Calculated properties

M-type LuTaO4; DFT (PBEsol) (remark: without LO-TO splitting); top zone-centre optical mode 808 1/cm